| Crystal | Symmetry | System | Method | Remark | Result |
|---|---|---|---|---|---|
| In₂Al₅As₄Bi₃ | No. 160 | -1.6% uniaxial strain along [1-100] | DFT (r2SCAN) | - | frequency of the lowest Γ-point optical mode (negative values denote imaginary frequencies) 17.03 cm-1 |
| In₃AlAs₂Sb₂ | No. 35 | +1% uniaxial strain along [010] | DFT (r2SCAN) | - | frequency of the lowest Γ-point optical mode (negative values denote imaginary frequencies) 46.19 cm-1 |
| ZrHfNbN₃ | No. 156 | -1.5% biaxial strain in the (0001) plane | DFT (r2SCAN) | - | frequency of the lowest Γ-point optical mode (negative values denote imaginary frequencies) 120.9 cm-1 |
| In₂GaNSb₂ | No. 156 | - | MACE-MPA-0 (machine-learned potential) | - | frequency of the lowest Γ-point optical mode (negative values denote imaginary frequencies) 20.25 cm-1 |
| CdN₆ | No. 5 | +1.2% uniaxial strain along [100] | DFT (r2SCAN) | - | frequency of the lowest Γ-point optical mode (negative values denote imaginary frequencies) 52.42 cm-1; ⟨ε_∞⟩ 3.309; n_avg (long-wavelength limit, mean over directions) 1.819 |
| YZrIr2Al | I-4m2 | +2.4% uniaxial strain along [001] | DFT (PBEsol) | - | frequency of the lowest Γ-point optical mode (negative values denote imaginary frequencies) 89.25 cm-1 |
| Zr₂AlN | No. 166 | - | PET-OMAD-S (machine-learned potential) | - | frequency of the lowest Γ-point optical mode (negative values denote imaginary frequencies) 148.7 cm-1 |
| SnGeS4 | I-4 | +3% biaxial strain in the (100) plane | hybrid DFT (HSE06) | - | frequency of the lowest Γ-point optical mode (negative values denote imaginary frequencies) 76.74 cm-1 |
| B2AsN | P-4m2 | +1.5% biaxial strain in the (001) plane, other dimensions held | hybrid DFT (HSE06) | - | frequency of the lowest Γ-point optical mode (negative values denote imaginary frequencies) 330.2 cm-1 |
| V₃Mo₂ | No. 166 | at 3 GPa | PET-OMat-S (machine-learned potential) | - | frequency of the lowest Γ-point optical mode (negative values denote imaginary frequencies) 199.6 cm-1 |
| Ca₃GaO | No. 221 | +1.6% biaxial strain in the (001) plane | DFT (LDA) | doubtful | frequency of the lowest Γ-point optical mode (negative values denote imaginary frequencies) 106.8 cm-1 |
| Ba3LaO4 | C2/m | -4.5% biaxial strain in the (001) plane | DFT (r2SCAN) | - | frequency of the lowest Γ-point optical mode (negative values denote imaginary frequencies) 82.60 cm-1 |
| Bi₂S₃ | No. 14 | - | DFT (LDA) | - | frequency of the lowest Γ-point optical mode (negative values denote imaginary frequencies) 20.01 cm-1 |
| PbGe2Si2 | Imm2 | - | DFT (PBEsol) | - | frequency of the lowest Γ-point optical mode (negative values denote imaginary frequencies) 32.18 cm-1 |
| CaIr₂SiGe | No. 107 | +1% biaxial strain in the (100) plane | DFT (r2SCAN) | - | frequency of the lowest Γ-point optical mode (negative values denote imaginary frequencies) 121.1 cm-1 |
| CoIr₃Sb₄Se₄ | No. 146 | on the lattice of CoIr3Sb4Te4 | hybrid DFT (HSE06) | - | frequency of the lowest Γ-point optical mode (negative values denote imaginary frequencies) 93.40 cm-1 |
| PdNiO₂ | No. 166 | - | hybrid DFT (HSE06) | - | frequency of the lowest Γ-point optical mode (negative values denote imaginary frequencies) -295.7 cm-1 |
| YNiHgGe2 | I-4m2 | - | HISS | - | frequency of the lowest Γ-point optical mode (negative values denote imaginary frequencies) 40.43 cm-1 |
| stannite Cu2ZnGeSe4 | I-42m | - | BEEF-vdW | - | frequency of the lowest Γ-point optical mode (negative values denote imaginary frequencies) 50.97 cm-1 |
| LuGe₂TaO₈ | No. 82 | - | PET-MAD-S 1.6 (machine-learned potential) | - | frequency of the lowest Γ-point optical mode (negative values denote imaginary frequencies) 133.8 cm-1; isotropic average of the lattice thermal conductivity tensor at 300 K 7.390 W/mK; κ_L perpendicular to c at 300 K 8.565 W/mK; lattice thermal conductivity κ_L along c at 300 K 5.038 W/mK; mean phonon thermal conductivity κ_ph at 300 K, excluding phonon-isotope scattering 7.428 W/mK |
| Ga₂AlNAs₂ | No. 156 | - | DFT (r2SCAN) | - | frequency of the lowest Γ-point optical mode (negative values denote imaginary frequencies) 63.69 cm-1 |
| VNi₅ | No. 65 | - | hybrid DFT (HSE06) | - | frequency of the lowest Γ-point optical mode (negative values denote imaginary frequencies) 168.9 cm-1 |
| CsH₂I | No. 59 | - | rVV10 | - | frequency of the lowest Γ-point optical mode (negative values denote imaginary frequencies) -185.5 cm-1 |
| half-Heusler ZrPdGe | - | - | PET-OMat-S (machine-learned potential) | - | frequency of the lowest Γ-point optical mode (negative values denote imaginary frequencies) 176.6 cm-1 |